Calculations on magnesium-doped wurtzite ZnO (33.3% of cation sites) ((0001) film, +3% biaxial strain, Zn₃₂Mg₁₆O₄₈ SQS cell, homogeneous polarization switching via the h-BN-like structure) with r²SCAN (remark: not checked against measurements) yield a ferroelectric switching barrier of 62.7 meV per formula unit and an end-point energy difference of the switching path (final minus initial) at fixed dopant arrangement of -0.1 meV per formula unit.
With DD-RSH-CAM, we obtain for Ti on Al's site in Al7BN8 [Cm] (an ordered alloy, on the 4b site with 4 N neighbours at a mean 1.90 Å) (remark: a charge may not be stable; the carriers may be the host's own; a further charge may be stable; this method missed its lab check) a lowest charge state that is stable of -4 e.
With HSE06, we obtain for Hf-substitutional Mo in freestanding ML 1T-HfSe₂ a favoured charge state q for E_F in the middle of the gap of -1 e, a highest thermodynamically stable charge state of 0.00 e and a stable charge state, min. of -1 e.
With PBEsol on r2SCAN geometries, we obtain for F interstitial at the (111) CTB in cubic Cu (copper) [Fm-3m] (remark: not checked against measurements) a segregation energy at the lowest-energy site in the fault (negative = bound) of -0.118 eV.